DFT results

compound; space group; method; optical reflectivity R at 450 nm [%]; optical reflectivity R at 550 nm [%]; optical reflectivity R at 633 nm [%]; optical reflectivity R at 650 nm [%]
orthorhombic ordered Nb3W0.5Mo0.5; Amm2; r2SCAN meta-GGA; 58; 57; 58; 59